Calculated properties

crystal  space group  observed  method  formation energy [eV per atom]
AuCd  P6$_{3}$/mmc, #194  AuCd (phase not stated): formation enthalpy -9.28 kcal/mol (298.15 K)  r²SCAN  -0.12